Computed values

Formula & Space group & Method & Remark & Bulk modulus [GPa] \\
\hline
Cs$_2$CdZnF$_6$ & Fm-3m & PET-MAD-S 1.6 (machine-learned potential) & - & 69 \\
RbY$_2$CsS$_4$ & P-6m2 & PBEsol+SOC & - & 46 \\
RbNaZn$_2$P$_2$ & P-3m1 & PET-OMat-S (machine-learned potential) & - & 39 \\
Ag$_2$SI$_4$ & I4/m & MACE-MPA-0 (machine-learned potential) & doubtful: it relaxed to a cell whose proportions differ from the given one's by over 8% & 7 \\
LiSrSb & P4/nmm & GAM & - & 28 \\
CdSb2PbO6 & R3 & GGA-PBEsol & - & 38 \\
RbBiIn2I6 & R3 & HISS & - & 11 \\
BeCN$_2$ & I-4m2 & GGA-PBEsol & - & 124 \\
LiTiCu4 & F-43m & HSE & - & 105 \\
NbWSe$_2$Te$_2$ & P3m1 & rev-vdW-DF2 & - & 42 \\
Rb2Mg2AsSb & P4mm & optPBE-vdW & - & 24 \\
Mg$_3$ZnY$_2$Si$_4$ & Fmmm & HSE12 & - & 79 \\